With HSE06 hybrid DFT, we obtain for WSb2O8 (No. 63) a theoretical least direct gap of 2.62 eV and a theoretical band gap with spin-orbit coupling of 2.38 eV.
Calculations on AlB (No. 63) with r2SCAN meta-GGA yield a net magnetic moment of 0.0 μB per atom.
Calculations on BaSrZr2O6 (No. 31) with HSE06 hybrid DFT yield a theoretical least direct gap of 5.08 eV and a theoretical band gap with spin-orbit coupling of 5.06 eV.
With r2SCAN meta-GGA, we obtain for CoRh2Cd (No. 225) a formation energy of 0.0 eV per atom.
With r2SCAN meta-GGA, we obtain for LiGdAg3Ir3(SO4)8 (No. 5) a volume of 12 Å³ per atom.
With HSE06 (on a learned potential's structures, which DFT didn't relax again where its forces were small, with any size correction from that potential's own relaxations, and in HSE06's lattice), we obtain for In3GaO6 (No. 206) a migration barrier for interstitial Cu along the easiest path, by HSE06 of 0.81 eV.
Calculations on Pd22Se3 (No. 21) with r2SCAN meta-GGA yield a density of 10.39 g/cm³, an energy above competing phases of 33 meV/atom, a cohesive energy of 3.98 eV/atom and a states at Fermi level of 1.08 per eV per atom.
Calculations on the (010) surface of NaTi2Ta2N5 (C2/m) with r2SCAN meta-GGA yield a work function of 2.2 eV.
With r2SCAN meta-GGA, we obtain for Hf3TaCu3Pb (No. 139) a formation energy of 0.0 eV per atom.
With r2SCAN meta-GGA, we obtain for Ni4TiGe3O12 (R-3) a volume of 10 Å³ per atom.
With r2SCAN meta-GGA, we obtain for Nb6CoGa3 (No. 38) a density of 8.31 g/cm³, an energy above competing phases of 75 meV/atom, a cohesive energy of 5.47 eV/atom and a states at Fermi level of 0.57 per eV per atom.
Calculations on WMn2Zn (No. 225) with DFT (PBEsol) yield a volume of 12 Å³ per atom.